Sc2Ru3Ni in R-3m, neutral interstitial O atom (O(i)), 24-atom cell, from the pure elements by r2SCAN => ΔE_f -1.67 eV
Hf2Ta3Mo3C8 in P1, neutral Ta on the Hf site (Ta(Hf)) (site 1 of 2), 32-atom cell, from the pure elements by r2SCAN => ΔE_f 0.74 eV
In4Ga2N5As in P1, neutral Ga interstitial (Ga(i)), 24-atom cell, from the pure elements by r2SCAN+SOC (remark: doubtful: it includes the strain energy of another functional's geometry) => ΔE_f 3.06 eV
ordered Zr0.875Ti0.125N in P4/mmm, neutral Zr vacancy (V(Zr)) (site 2 of 3), 32-atom cell, from the pure elements by HSE06 (remark: doubtful: it includes the strain energy of another functional's geometry) => ΔE_f 3.34 eV
Au2AgAlTe4 in I-42m, neutral antisite gold on the tellurium sublattice, 32-atom simulation cell, with respect to the elemental phases by PBEsol => ΔE_f 1.49 eV
Cu2HgGeSe2Te2 in Fmm2, neutral Se on the Ge site (Se(Ge)), 32-atom cell, from the pure elements by r2SCAN+SOC (remark: doubtful: it includes the strain energy of another functional's geometry) => ΔE_f 1.61 eV
FrTl2Cl3 in I4/mmm, neutral Cl vacancy (V(Cl)) (next to 1 Fr and 5 Tl), 30-atom cell, from the pure elements by SOGGA => ΔE_f 3.14 eV
PdAu3Cu3Sn5 in Cm, neutral Au on the Sn site (Au(Sn)) (site 2 of 5), 36-atom cell, from the pure elements by PBEsol (remark: doubtful) => ΔE_f 0.87 eV
ordered In0.6Ga0.4As0.4Sb0.6 in Imm2, neutral As vacancy (V(As)) (next to 4 Ga), 30-atom cell, from the pure elements by OFR2 (remark: doubtful: it includes the strain energy of another functional's geometry) => ΔE_f 2.63 eV
B2 ScZn in Pm-3m, neutral Zn on the Sc site (Zn(Sc)), 32-atom cell, Sc-rich by PBEsol => ΔE_f 1.52 eV
AgZnBi in C2/m, neutral Bi on the Ag site (Bi(Ag)), 24-atom cell, from the pure elements by HSE06 (remark: doubtful: it includes the strain energy of another functional's geometry) => ΔE_f 1.38 eV
Hf3Co in Cmcm, neutral Hf vacancy (14-fold site), 24-atom cell, Co-rich by r2SCAN => ΔE_f 2.76 eV
ScZrTi2P2 in I4mm, neutral Ti interstitial (Ti(i)), 30-atom cell, from the pure elements by r2SCAN+D3(BJ) => ΔE_f 5.64 eV
Ti3InS6 in P-3m1, neutral S interstitial, 30-atom cell, from the pure elements by HSE06 (remark: doubtful: it includes the strain energy of another functional's geometry) => ΔE_f -0.22 eV
ordered W1.5Mo0.5C in P2/m, neutral W vacancy (V(W)) (site 1 of 3), 36-atom cell, from the pure elements by HSE06 (remark: doubtful: it includes the strain energy of another functional's geometry) => ΔE_f 2.39 eV
CoCuO3 in R-3, neutral Co-on-Cu antisite, 40-atom cell, from the pure elements by MS-B86bl (remark: doubtful: it includes the strain energy of another functional's geometry) => ΔE_f -4.09 eV
Pb3Hf2TiO9 in P3m1, neutral Ti on the Pb site (Ti(Pb)) (site 1 of 3), 30-atom cell, from the pure elements by rSCAN (remark: doubtful: it includes the strain energy of another functional's geometry) => ΔE_f -0.35 eV
Fe4Pt3Pd in P4/mmm, neutral Pd on the Fe site (Pd(Fe)), 32-atom cell, from the pure elements by PBEsol => ΔE_f 0.16 eV
Rb2CoNi2S4 in Fmmm, neutral Co vacancy, 36-atom cell, from the pure elements by SevenNet-l3i5 (machine-learned potential) => ΔE_f 1.28 eV
HfZr3NbN5 in I4mm, neutral Hf on the Zr site (Hf(Zr)) (site 3 of 3), 50-atom cell, from the pure elements by PBEsol (remark: doubtful: the cells may differ in a second way, such as a distortion that only some of them made, so their differences needn't come from the stated change) => ΔE_f -0.15 eV
CaMg11Pd in C2/m, neutral Pd vacancy (V(Pd)), 52-atom cell, from the pure elements by SevenNet-l3i5 (machine-learned potential) => ΔE_f 2.14 eV
Ca8Y in I4/mmm, neutral Ca vacancy (V(Ca)) (next to 10 Ca and 2 Y), 27-atom cell, Ca-rich by r2SCAN => ΔE_f 1.45 eV
RuMn3S6 in R-3, neutral Mn vacancy (site 2 of 2), 30-atom cell, from the pure elements by PET-OMat-S (machine-learned potential) (remark: not the ground state) => ΔE_f 1.93 eV
La3Ni8Sn in Cm, neutral Ni vacancy (V(Ni)) (site 1 of 4), 36-atom cell, from the pure elements by PET-OMat-S (machine-learned potential) => ΔE_f -0.09 eV